First-principles data

wurtzite aluminium nitride, pair made of lithium at the aluminum position and germanium at the aluminum position, charge +1, spin 1, about C1 symmetry, nucleus: Al with 4 N at 1.86 to 1.90 Å, 4.61 Å from the atom with the most spin
functional: r2SCAN on HSE06 geometries
remark: the ground state is unsure; the isotropic part lacks core polarization
isotropic ²⁷Al HFCC: -13.3 MHz
²⁷Al anisotropic hyperfine constant b (A∥ = a + 2b): 0.48 MHz